First-principles data

antimony selenide (Sb₂Se₃) in Pnma, orthorhombic, sheet, 2-layer by PBE+D3(BJ) → electron affinity 4.2 eV; vs lab value: Sb2Se3 (Pnma): electron affinity = 4.15 eV
HfZrS₃Se in Cm, monoclinic, sheet, 1L nanosheet by PBE+D3(BJ) → electron affinity 5.2 eV
spinel cadmium indate, neutral missing cadmium atom (v_Cd), 28 atoms per supercell by PBEsol → cell spin magnetic moment 2 Bohr magnetons, maximum atom-resolved spin moment 0.415 Bohr magnetons
Cu₃Al(100) surface in Pmmn, orthorhombic, thickness t = 4.2 Å by r²SCAN (remark: doubtful: it includes the strain energy of another functional's geometry) → E_surf 1.5 J m-2
TaAsP(100) surface in C2/m, monoclinic, thickness t = 12.1 Å by r²SCAN → E_surf 1.7 J m-2
Nb3CN2 in P-6m2, neutral N vacancy, 24-atom cell, from the pure elements by PBEsol → defect formation energy 4.1 eV
Sr₂HfZrO₆ in I4/m, tetragonal by PBEsol → lattice constant a 5.726 Å, lattice constant c 8.291 Å, ρ 6.609 g/cm³, mean nearest-neighbour distance 2.173 Å, minimum atomic pair distance r_min 2.063 Å
Pb3STe2 in P-3m1, (10-10) surface, 7.8 Å film by PBEsol → computed E_g (direct) 0.628 eV